DFT results

Crystal, System, Method, "r_max(C–N), adsorbate-internal bonds [Å]", Intra-adsorbate Al–N bond length [Å]
Al(iPr-amd)(C2H5)2 adsorbed on Al/Cu-terminated θ-CuAl2(101), "iPr-amd: N,N'-diisopropylacetamidinate", rev-vdW-DF2, 1.50, 2.10